First-principles data

## TiAl8 [I4/mmm]
optB86b-vdW results
near-Fermi-level density of states (DOS, window half-width ≈ 0.2 eV): 0.565 states/eV per atom

## Na2Cd2GeSn [P-6m2]
PBEsol results
near-Fermi-level density of states (DOS, window half-width ≈ 0.2 eV): 0.322 states/eV per atom

## Ti3PbO [Pm-3m]
r2SCAN results
near-Fermi-level density of states (DOS, window half-width ≈ 0.2 eV): 0.668 states/eV per atom
spin polarization P close to the Fermi level: -1.50 %
GH: 77.05 GPa
isotropic Young's modulus in the Voigt–Reuss–Hill (VRH) scheme: 189.7 GPa
C11: 223.2 GPa
C12: 64.79 GPa

## Heusler FeCo2Ga, at 6 GPa
WC results
near-Fermi-level density of states (DOS, window half-width ≈ 0.2 eV): 0.282 states/eV per atom
⟨vF⟩: 5.984 10⁵ m/s
spin polarization P close to the Fermi level: 52.71 %
largest local magnetic moment (spin contribution): 2.722 Bohr magnetons

## Ti2CoSb [P21/m], on the lattice of Zr2CoSb
LDA results
near-Fermi-level density of states (DOS, window half-width ≈ 0.2 eV): 0.967 states/eV per atom

## V4FeSe4 [I4/m], on the lattice of V4FeS4
PBEsol results
near-Fermi-level density of states (DOS, window half-width ≈ 0.2 eV): 0.675 states/eV per atom
spin polarization P close to the Fermi level: 1.41 %
largest local magnetic moment (spin contribution): 1.842 Bohr magnetons

## MgTaPt2 [Fm-3m]
HSE06 results
near-Fermi-level density of states (DOS, window half-width ≈ 0.2 eV): 0.516 states/eV per atom
⟨vF⟩: 6.267 10⁵ m/s

## Nb3CrAl2Ge2 [P3m1]
PBEsol+SOC results
remark: not the ground state
near-Fermi-level density of states (DOS, window half-width ≈ 0.2 eV): 0.740 states/eV per atom
largest local magnetic moment (spin contribution): 1.359 Bohr magnetons
maximum magnitude of the site-projected orbital moment: 0.002 Bohr magnetons

## Ru5Ni3 [Im-3m]
HSE06 results
near-Fermi-level density of states (DOS, window half-width ≈ 0.2 eV): 0.686 states/eV per atom
spin polarization P close to the Fermi level: -7.73 %
largest local magnetic moment (spin contribution): 1.554 Bohr magnetons

## Cu2Al3 [I4/mmm]
r2SCAN results
near-Fermi-level density of states (DOS, window half-width ≈ 0.2 eV): 0.329 states/eV per atom

## Hg3Be2Te5 [R-3m]
SG4 results
remark: doubtful: the k-mesh, or the interpolation on it, may be too coarse
near-Fermi-level density of states (DOS, window half-width ≈ 0.2 eV): 0.541 states/eV per atom

## SnZn4SSe4 [R3m]
r²SCAN+rVV10 results
near-Fermi-level density of states (DOS, window half-width ≈ 0.2 eV): 0.118 states/eV per atom

## CeAuGe [P63mc]
PBEsol results
remark: doubtful: the average over energy may be far from the value at the Fermi level itself, and can even change the other way
near-Fermi-level density of states (DOS, window half-width ≈ 0.2 eV): 2.691 states/eV per atom

## GdRhGa [P-62m], on the lattice of LaRhGa
r2SCAN results
near-Fermi-level density of states (DOS, window half-width ≈ 0.2 eV): 0.663 states/eV per atom
spin polarization P close to the Fermi level: 5.14 %
largest local magnetic moment (spin contribution): 6.860 Bohr magnetons

## NpPSe [P4/nmm]
WC results
near-Fermi-level density of states (DOS, window half-width ≈ 0.2 eV): 1.973 states/eV per atom
spin polarization P close to the Fermi level: 89.52 %
largest local magnetic moment (spin contribution): 3.266 Bohr magnetons

## Hg2ZnSb2 [P3m1], +0.5% biaxial strain in the (0001) plane
LAK results
near-Fermi-level density of states (DOS, window half-width ≈ 0.2 eV): 0.393 states/eV per atom

## TiZr2N [Immm]
r2SCAN results
near-Fermi-level density of states (DOS, window half-width ≈ 0.2 eV): 0.643 states/eV per atom
⟨vF⟩: 3.164 10⁵ m/s

## CoCuAl [I4mm]
HSE06 results
near-Fermi-level density of states (DOS, window half-width ≈ 0.2 eV): 0.272 states/eV per atom
⟨vF⟩: 7.334 10⁵ m/s

## LiIrSn2 [Cmcm]
r2SCAN results
near-Fermi-level density of states (DOS, window half-width ≈ 0.2 eV): 0.347 states/eV per atom

## MnFe4Al3 [P4/mmm], +1% uniaxial strain along [001]
HSE06 results
near-Fermi-level density of states (DOS, window half-width ≈ 0.2 eV): 0.274 states/eV per atom
spin polarization P close to the Fermi level: -27.41 %
largest local magnetic moment (spin contribution): 4.085 Bohr magnetons
strain-induced change in total energy: 42.63 meV atom⁻¹
uniaxial stress (tension positive): 11.46 GPa

## ScCr2Ge2 [I4/mmm], -1.5% biaxial strain in the (001) plane
HSE06 results
near-Fermi-level density of states (DOS, window half-width ≈ 0.2 eV): 0.246 states/eV per atom
largest local magnetic moment (spin contribution): 3.552 Bohr magnetons
strain-induced change in total energy: 4.291 meV atom⁻¹
mean in-plane stress σ∥ (positive = tensile): -2.715 GPa

## Sr2Pt3CdSb4 [P-4m2]
MS1 results
near-Fermi-level density of states (DOS, window half-width ≈ 0.2 eV): 0.268 states/eV per atom

## RbCsO6 [Cmmm]
PBEsol results
near-Fermi-level density of states (DOS, window half-width ≈ 0.2 eV): 1.480 states/eV per atom

## NiAgPd2In2 [P3m1], -1% biaxial strain in the (11-20) plane
optB86b-vdW results
near-Fermi-level density of states (DOS, window half-width ≈ 0.2 eV): 0.439 states/eV per atom